First-principles data

Calculations on the surface reaction Rh(CH₂CHCH₂)(CO)₂_ads → Rh(CH₂CHCH)(CO)₂_ads + H_ads on Rh(211) with 7.5 × 10¹⁴ cm⁻² of preadsorbed CO (1.07 nm² of surface per periodic cell) with RPBE//rev-vdW-DF2 (remark: the barrier may be too high, as the path starts above the reactants' lowest state; the layer rearranges into a higher form than its reference, and a lower one may exist) yield a transition-state energy referenced to the vapor-phase reactant of 1.81 eV.

With rev-vdW-DF2, we obtain for the decomposition of Ni(CH₂CHCH₂)₂* to Ni(CH₂CHCH₂)(CH₂CHCH)* + H* over silicon-terminated NiSi₂(111) with preadsorbed chlorine (7.8 atoms/nm²) (1.15 nm² of surface per periodic cell) (remark: this method missed its lab check on clean surfaces' barriers; the surface itself rearranges; the layer rearranges into a higher form than its reference, and a lower one may exist) a transition-state energy referenced to the vapor-phase reactant of 1.55 eV.

Calculations on the elementary step Nb(CH₃)₃Cl₂* → Nb(CH₃)₃Cl* + Cl* on the Cl-precovered (7.8 per nm²) Si-terminated NbSi₂(101̄2) surface (1.53 nm² of surface per periodic cell) with r²SCAN+rVV10//rev-vdW-DF2 (remark: the same calculation in rev-vdW-DF2 missed its lab check on clean surfaces' barriers; the layer has a lower arrangement that the search missed; the surface itself rearranges; the layer rearranges into a higher form than its reference, and a lower one may exist) yield a transition-state energy referenced to the vapor-phase reactant of 3.25 eV.

Calculations on the surface reaction HCOOH_ads → COOH_ads + H_ads on Ir(111) with 7.8 × 10¹⁴ cm⁻² of preadsorbed CO (1.03 nm² of surface per periodic cell) with rev-vdW-DF2 (remark: this method missed its lab check on clean surfaces' barriers; the layer rearranges into a higher form than its reference, and a lower one may exist; any barrier to entering the layer is left out; the saddle is mainly another motion than the bond's breaking) yield a transition-state energy referenced to the vapor-phase reactant of 0.24 eV.